Simulation summary

Q: What does SCAN give for Pb3Mg2S4Se (R3m) (remark: doubtful: it includes the strain energy of another functional's geometry)?
A: The formation energy is -0.96 eV per atom.

Q: What does PBEsol give for CaLaPt2Si4 (Amm2)?
A: The lowest optical phonon at the zone centre (negative if imaginary) is 90.75 cm⁻¹.

Task: estimate the HSE06 result for Cd2SeTe (P-4m2).
Answer: calculated band gap 1.04 eV

Task: estimate the SOGGA result for ordered Mg0.25Cd0.75Se0.75Te0.25 (Pmm2) (+1% equibiaxial strain in (001), other strain components zero).
Answer: density of states within about 0.2 eV of the Fermi level 0.210 states/eV per atom, energy relative to the unstrained cell 1.840 meV/atom and mean in-plane stress, positive in tension 1.485 GPa

Task: estimate the r2SCAN result for ordered MgTiIrIn0.5Al0.5 (P-4m2) ((001) biaxial strain, ε = -0.5%).
Answer: hole mass (harmonic mean over directions) 0.664 m_e, median energy of the optical transitions 2.672 eV, energy relative to the unstrained cell 0.376 meV/atom and mean in-plane stress, positive in tension -0.689 GPa

Q: What does HSE06 give for PtSn4 (Ccce)?
A: The density of states within about 0.2 eV of the Fermi level is 0.241 states/eV per atom.

Task: estimate the LDA+U+SOC result for zircon GdVO4 ((100) biaxial strain, ε = -1.5%).
Answer: largest spin moment on one atom 6.810 μB and largest orbital moment on one atom, in size 0.013 μB

Task: estimate the AM05 result for Nb4Mo3Ru (Pmmm).
Answer: density of states within about 0.2 eV of the Fermi level 0.591 states/eV per atom